orthorhombic Si2N2O (#36), V_{N} center, charge -1, atom: N with 3 Si at 1.70 to 1.93 Å, 2.8 Å from the defect
functional: r2SCAN
remark: the vacancy's electrons may be shared out unevenly
Bader charge of N (ground state): -2.26 e
change in the Bader charge of N (from the perfect crystal): 0.05 e

the aqueous cleavage of the Mo-O bond of MoO2(OH)-OMoO2OH (a cluster model of MoO3) by OH⁻, 3 further explicit waters, etchant at 1 mol/L, hydrolysis
functional: r2SCAN-D4/SMD//B3LYP-D4
remark: this method missed its lab check; the change with temperature is unreliable; the metal has fewer neighbors than in many solids, so may react far more easily than its film; the metal may hold too few waters; ωB97M-V's barriers on metals are below measured ones; forms with a further bridge, which can be much lower, were left out
log10 of the Eyring rate per bond in s⁻¹ (80 °C, 1 mol/L of etchant): 8.3

the reactant complex of the gas-phase protolysis IrF6 + CH3OH → Ir(CH3O)F5 + HF, quartet
functional: ωB97M-V//ωB97X-D3(BJ)
remark: not checked against measurements; strong spin-orbit coupling is left out
enthalpy at 298 K relative to the separated reactants: -31.8 kJ/mol

cyclo-[CH2CH2CH2CHCH] on Al-terminated RuAl(100)
functional: detailed balance with unit sticking on rev-vdW-DF2
remark: this method missed its lab check on binding energies
log10 of the desorption rate constant in s⁻¹ (200 °C): 6.9
log10 of the desorption rate constant in s⁻¹ (300 °C): 8.9
log10 of the desorption rate constant in s⁻¹ (400 °C): 10.2

transition structure for the gas-phase conversion of Al(CH3)3 and Si(OCH3)(OSiH3)3 into Al(CH3O)(CH3)2 and Si(CH3)(OSiH3)3, singlet path; second reactant: a molecular model of a methoxy group; surface modeled: silica
functional: ωB97X-D3(BJ)
magnitude of the imaginary frequency: 63 cm-1
Al-Si distance (additional bond between the two reactants): 2.82 Å
Al-Si Mayer bond order (additional bond between the two reactants): 0.12
total Hirshfeld charge on the first reactant's atoms: 0.15 e

aqueous cleavage of the Ge-O bond of Ge(GeH3)3-OGeH3 (a cluster model of germanium's native oxide) by water, +3 explicit H2O, pure H2O, direct, no adduct
functional: r2SCAN-D4/SMD//B3LYP-D4
remark: this method missed its lab check
Gibbs energy barrier at 25 °C (largest rise from the reactants or any minimum reached first): 92.4 kJ/mol
log10 of the Eyring rate per bond in s⁻¹ (25 °C, in pure water): -3.4

elementary step cyclo[CCHCH2CHCHCHCHCH]* + O* -> cyclo[CCCH2CHCHCHCHCH]* + OH* on the Cu(111) surface
functional: optB88-vdW//rev-vdW-DF2
remark: not checked against measurements
reaction energy (each species adsorbed separately): -0.27 eV

elementary step cyclo[CCHCHCHCHCH]* + O* -> cyclo[CCCHCHCHCH]* + OH* on the Mo(110) surface
functional: optB88-vdW//rev-vdW-DF2
remark: not checked against measurements
reaction energy (each species adsorbed separately): 0.64 eV

aqueous cleavage of the Si-O bond of SiF3-OSO2OH (a cluster model of SiO2 in sulfuric acid) by HF2⁻, 3 additional explicit H₂O, etchant at 1 mol L⁻¹, associative reaction path
functional: ωB97M-V/SMD//B3LYP-D4
remark: this method missed its lab check
Gibbs energy barrier at 25 °C (largest rise from the reactants or any minimum reached first): 18.0 kJ/mol
log10 of the Eyring rate per bond in s⁻¹ (25 °C, 1 mol/L of etchant): 9.6

vacancy-compensated Mg-doped Hf0.5Zr0.5O2 in the antipolar Pbca structure, 3.12% Mg on cation sites, 1.56% V_O on O sites, film constrained in plane to the (111) net of the polar phase, biaxially strained by -1%, own lowest-energy orientation, alloy modeled by one Zr16Hf15MgO63 SQS
functional: LDA
remark: not checked against measurements
energy relative to the polar Pca21 film: -15.4 meV per formula unit

amorphous SiO2 with 4.1 OH per nm², reaction O-H* + SiHCl3 → O-SiCl3* + H2, 1.45 nm² cell, gas at 10 Pa
functional: transition-state theory on HSE06-D3(BJ)//r2SCAN+rVV10
remark: r2SCAN+rVV10 missed its lab check on sticking probabilities; one patch of a glass that a learned potential made; the slab has a lower form; with estimated vibrations
log10 of the net rate per site in s⁻¹, ignoring competing reactions (150 °C): -8.5
log10 of the net rate per site in s⁻¹, ignoring competing reactions (250 °C): -7.2
log10 of the net rate per site in s⁻¹, ignoring competing reactions (350 °C): -6.3
log10 of the net rate per site in s⁻¹, ignoring competing reactions (450 °C): -5.7

β-Ga2O3 (C2/m) with substitutional Nb_Ga at a concentration of 3.2×10²¹ cm⁻³ (8.33% of Ga sites), periodic neutral impurity centers of C1h symmetry, 6 O in the first coordination shell, pristine r2SCAN lattice vectors, non-SOC calculation
functional: HSE06 on r2SCAN geometries
remark: not checked against measurements
band velocity relative to the undoped band's (corrected for the array's band folding, conduction band, at the level that one electron per dopant would reach): 0.86
spectral weight kept by the unfolded band (conduction band, at the level that one electron per dopant would reach): 72 %
share of the band on Nb (conduction band, at the level that one electron per dopant would reach): 14 %
share of the band on the replaced atom before doping (conduction band, at the level that one electron per dopant would reach): 4.1 %

clean tantalum (110) surface, reaction MoOCl4 → MoCl4* + O*, 1.23 nm² periodic slab, gas held at 10 Pa
functional: transition-state theory on r2SCAN+rVV10
remark: this method missed its lab check on sticking probabilities; a higher saddle may lie on the way; a lower, reacted state exists; with estimated vibrations
log10 of the net rate per site in s⁻¹, ignoring competing reactions (150 °C): 4.2
log10 of the net rate per site in s⁻¹, ignoring competing reactions (250 °C): 4.2
log10 of the net rate per site in s⁻¹, ignoring competing reactions (350 °C): 4.1
log10 of the net rate per site in s⁻¹, ignoring competing reactions (450 °C): 4.1

Pca2_1 Hf0.5Zr0.5O2:(Gd,Si) with 6.25% Gd and 3.12% Si on the cation sublattice and 1.56% charge-compensating V_O on the O sublattice, zero pressure, single Zr15Hf14Gd2SiO63 SQS realization, uniform (no nucleation or domain walls) switching through the tetragonal phase
functional: r2SCAN+rVV10
remark: not checked against measurements
switching barrier: 45.8 meV per formula unit
energy of the reversed state relative to the start, with the dopants left in place: 34.9 meV per formula unit
spontaneous polarization (half the charge switched along c): 43.3 μC/cm²

ion-pair production in the gas phase (e + InF3(CO) → InF2(CO)⁺ + F⁻ + e)
functional: B2GP-PLYP-D3(BJ)//ωB97X-D3(BJ)
remark: not checked against measurements
thermochemical threshold energy at 0 K: 9.46 eV

vacuum-separated HfO2 (100) slab containing 7 cation layers and constructed from the monoclinic structure (space group P21/c), without adsorbed species
functional: r2SCAN+rVV10
remark: not checked against measurements
mean cation Bader charge in cation layer 7 (counted from the face with the higher vacuum level): 2.58 e

amorphous 2:1:1 indium-gallium-zinc oxide, O atom (bonded to 3 In and 1 Ga at 1.92 to 2.42 Å), defect-free, melt-quenched sample 2
functional: LAK on r2SCAN geometries
remark: such values missed their lab check; a learned potential made the glass
quadrupole coupling C_Q of ¹⁷O: 1.25 MHz

ferroelectric orthorhombic (Pca2_1) Hf0.5Zr0.5O2 with 1.56% uncompensated oxygen vacancies (per O site), (001) film, equibiaxial strain 0%, one SQS realization, cell contents Hf16Zr16O63
functional: r2SCAN
remark: not checked against measurements
calculated band gap (counting any defect levels): 1.76 eV

β-Si3N4, Au_{Si} center, charge -2, spin 1/2, about C1 symmetry, nucleus: N with 3 Si at 1.72 to 1.75 Å, 4.65 Å from the atom with the most spin
functional: PBEsol on HSE06 geometries
isotropic ¹⁴N hyperfine coupling a: 5.01 MHz
axial ¹⁴N hyperfine coupling b (A∥ = a + 2b): 1.33 MHz
quadrupole coupling eQVzz/h of ¹⁴N: -2.09 MHz
net spin on the atom (in its Voronoi cell): 0.026 electrons

gaseous Mo(N2), name: (dinitrogen)molybdenum
functional: binary-encounter-Bethe (BEB) theory on Hartree-Fock orbitals with an ωB97M-V threshold
remark: not checked against measurements; Hartree-Fock's electronic state may differ from DFT's
total electron-impact ionization cross section at 8 eV: 0.379 Å²
total electron-impact ionization cross section at 10 eV: 1.16 Å²
total electron-impact ionization cross section at 12 eV: 2.22 Å²
total electron-impact ionization cross section at 15 eV: 3.48 Å²
total electron-impact ionization cross section at 20 eV: 5.13 Å²
total electron-impact ionization cross section at 30 eV: 7.29 Å²

gaseous PCl, name: phosphorus monochloride
functional: binary-encounter-Bethe (BEB) theory on Hartree-Fock orbitals with an ωB97M-V threshold
remark: not checked against measurements
total electron-impact ionization cross section at 10 eV: 0.175 Å²
total electron-impact ionization cross section at 12 eV: 0.609 Å²
total electron-impact ionization cross section at 15 eV: 1.47 Å²
total electron-impact ionization cross section at 20 eV: 3.19 Å²
total electron-impact ionization cross section at 30 eV: 5.31 Å²
total electron-impact ionization cross section at 50 eV: 6.74 Å²

t-ZrO2 (P42/nmc), coherent with the (111) plane of the polar phase at -2% biaxial strain, in its own most stable orientation
functional: r2SCAN+rVV10
mean Bader charge of Zr: 2.70 e
mean Bader charge of O: -1.35 e

CHC surface species on a NiSi2(111) slab with silicon termination
functional: RPBE//rev-vdW-DF2
remark: the same calculation in rev-vdW-DF2 missed its lab check
formation energy (against CH4(g) and H2(g)): 4.26 eV

tetragonal (P42/nmc) ZrO2 with La on 3.12% of the cation sites and Nb on 3.12% of the cation sites, stress-free, one quasi-random Zr30LaNbO64 cell
functional: LDA
remark: not checked against measurements
mean optical permittivity: 5.61